First-principles data

MoWTaZr [Pm] by r²SCAN => mass density 13.00 g/cm^3, ⟨dNN⟩ 2.767 Å, a 2.911 Å, length of lattice vector b 4.548 Å, lattice constant c 5.426 Å, conventional-cell β 101.0 deg
RuWV4 [P4/mmm] by r²SCAN => mass density 9.935 g/cm^3, ⟨dNN⟩ 2.598 Å, a 3.000 Å, lattice constant c 9.077 Å, mean distance d_avg of the 14 nearest atoms from the V site 2.777 Å
Cd4S3Te [Pm] by HSE => mass density 5.041 g/cm^3, ⟨dNN⟩ 2.580 Å, a 6.978 Å, length of lattice vector b 4.284 Å, lattice constant c 7.421 Å, conventional-cell β 90.11 deg
Sn3SiO8 [P3] by HSE => mass density 3.236 g/cm^3, ⟨dNN⟩ 1.790 Å, a 5.550 Å, lattice constant c 9.852 Å, avg. distance from Si to its 4 NNs 1.618 Å, avg. distance from Sn to its 4 NNs 1.921 Å
CaZrO3 [R3c] by GGA-PBEsol => mass density 4.545 g/cm^3, ⟨dNN⟩ 2.102 Å, a 5.633 Å, lattice constant c 14.30 Å, mean distance d_avg of the 6 nearest atoms from the Ca site 2.393 Å [lab value: CaZrO3 (perovskite type, Pnma): density = 4.621 g/cm³ (X-ray cell volume)]
AuSb [P21/m] by GGA-PBEsol => mass density 12.09 g/cm^3, ⟨dNN⟩ 2.805 Å, a 4.192 Å, length of lattice vector b 3.881 Å, lattice constant c 5.603 Å, conventional-cell β 106.2 deg
MgZrIrAl [F-43m] by r²SCAN => mass density 8.403 g/cm^3, ⟨dNN⟩ 2.780 Å, a 6.420 Å, mean distance d_avg of the 8 nearest atoms from the Al site 2.780 Å
Ni4Nb [I4/m] by r²SCAN => mass density 9.259 g/cm^3, ⟨dNN⟩ 2.497 Å, a 5.751 Å, lattice constant c 3.553 Å, mean distance d_avg of the 12 nearest atoms from the Ni site 2.549 Å
ZnSnS2 [R-3m] by r²SCAN => mass density 5.098 g/cm^3, ⟨dNN⟩ 2.662 Å, a 3.834 Å, lattice constant c 19.06 Å, mean distance d_avg of the 12 nearest atoms from the Zn site 3.213 Å
Zn3Ca2S4Te [R3m] by r²SCAN => mass density 3.493 g/cm^3, ⟨dNN⟩ 2.467 Å, a 4.062 Å, lattice constant c 53.11 Å, average distance from the Ca site to the atoms in its nearest-neighbour shell 2.764 Å
NbNi6Sn [P4/mmm] by r²SCAN => mass density 9.509 g/cm^3, ⟨dNN⟩ 2.558 Å, a 3.670 Å, lattice constant c 7.311 Å, mean distance d_avg of the 12 nearest atoms from the Nb site 2.562 Å
SnAgAuPd [I-4m2] by r²SCAN => mass density 12.38 g/cm^3, ⟨dNN⟩ 2.857 Å, a 4.459 Å, lattice constant c 7.148 Å, mean distance d_avg of the 12 nearest atoms from the Sn site 2.956 Å
TiAuAl [Immm] by r²SCAN => mass density 9.296 g/cm^3, ⟨dNN⟩ 2.623 Å, a 4.395 Å, length of lattice vector b 5.611 Å, lattice constant c 7.876 Å, d_min(Au–any atom) 2.543 Å
LaScNi2Al4 [Amm2] by r²SCAN => mass density 4.783 g/cm^3, ⟨dNN⟩ 2.513 Å, a 6.943 Å, length of lattice vector b 4.074 Å, lattice constant c 10.04 Å, mean distance d_avg of the 13 nearest atoms from the La site 3.165 Å
Nb2WCN2 [Amm2] by r²SCAN => mass density 10.56 g/cm^3, ⟨dNN⟩ 2.202 Å, a 2.859 Å, length of lattice vector b 8.836 Å, lattice constant c 5.102 Å, mean distance d_avg of the 6 nearest atoms from the W site 2.188 Å
Pb2AsI [R3m] by r²SCAN => mass density 7.546 g/cm^3, ⟨dNN⟩ 3.070 Å, a 4.376 Å, lattice constant c 24.53 Å, mean distance d_avg of the 3 nearest atoms from the Pb site 2.985 Å
AlPtY [P-62m] by GGA-PBEsol => mass density 8.955 g/cm^3, ⟨dNN⟩ 2.747 Å, mean distance d_avg of the 9 nearest atoms from the Pt site 2.817 Å
Sc6Ga2N [Fm-3m], -0.5% biaxial strain in the (001) plane by r²SCAN => mass density 4.184 g/cm^3, ⟨dNN⟩ 2.364 Å, shortest Ga nearest-neighbour distance 3.087 Å, longest Ga bond length in the first coordination shell 3.102 Å, lattice strain perpendicular to the (001) planes 0.441 %
B2Al4P3As3 [P3m1] by r²SCAN => mass density 3.304 g/cm^3, ⟨dNN⟩ 2.242 Å, a 3.716 Å, lattice constant c 18.80 Å, mean distance d_avg of the 4 nearest atoms from the B site 2.197 Å
CaMgRa2Se4 [P2/m] by r²SCAN => mass density 5.567 g/cm^3, ⟨dNN⟩ 3.044 Å, a 7.670 Å, length of lattice vector b 4.422 Å, lattice constant c 7.755 Å, conventional-cell β 109.3 deg
Au2HgSiS2Se2 [C2] by r²SCAN => mass density 6.781 g/cm^3, ⟨dNN⟩ 2.282 Å, a 12.13 Å, length of lattice vector b 5.989 Å, lattice constant c 6.456 Å, conventional-cell β 118.1 deg
Zn2AgZr3 [P4/mmm] by GGA-PBEsol => mass density 7.766 g/cm^3, avg. distance from Ag to its 14 NNs 3.148 Å
AlIn4Sb5 [I-4m2] by r²SCAN => mass density 5.346 g/cm^3, ⟨dNN⟩ 2.794 Å, a 4.591 Å, lattice constant c 32.27 Å, mean distance d_avg of the 4 nearest atoms from the Sb site 2.807 Å
Cd8Al [I4/mmm] by r²SCAN => mass density 8.050 g/cm^3, ⟨dNN⟩ 3.076 Å, a 9.337 Å, lattice constant c 4.383 Å, mean distance d_avg of the 12 nearest atoms from the Cd site 3.111 Å